Task: estimate the an optimally tuned hybrid with spin-orbit coupling result for stannite Cu2ZnGeS4 in I-42m.
Answer: calculated E_gap 1.79 eV
Experiment gives it a band gap of 2.25 eV (stannite, 300 K, direct).

Task: estimate the r²SCAN+U result for LiCu4FeO8 in F-43m.
Answer: magnetization M 0.21 μB per atom

Q: What does r²SCAN+rVV10 give for K5Bi2As2 in C2/m?
A: The charge-current spin polarization Pj (majority spin positive) is 0.00 %, the rms electron velocity at the Fermi level is 2.98 10⁵ m/s, the ωp,min over all directions is 0.44 eV, the ρ × λ is 107.1 10⁻¹⁶ Ω m², the best-axis resistivity scaling figure of merit ρ0 × λ is 42.8 10⁻¹⁶ Ω m² and the ρ × λ (worst-case axis) is 669.3 10⁻¹⁶ Ω m².

Q: What does DFT (r2SCAN) give for AlB2-type YB2?
A: The smallest principal plasma frequency ħω_p is 4.80 eV, the middle principal plasma frequency normalised by the highest is 1, the total solar absorptance of a smooth, flat surface is 54 %, the T_vis (daylight, 10 nm thick film) is 48 %, the −ε1/ε2 at 250 nm is 0.00 and the reflectance at 250 nm is 35 %.

Q: What does DFT (r2SCAN) give for the (001) Ba(N3)2 surface in P21/m?
A: The ionization potential (IP) is 6.13 eV.

Q: What does r²SCAN, for the best-conducting or the mean polarisation give for Tb4PtGa12 in Im-3m?
A: The first plasmon energy Ep (best-conducting or mean polarisation) is 14.52 eV.

Task: estimate the DFT (r2SCAN) result for LiCaTa2O6F in Imma.
Answer: bulk modulus K 140 GPa

Q: What does hybrid DFT (HSE06) give for LiLuO2 in I41/amd?
A: The calculated min. direct gap is 5.90 eV.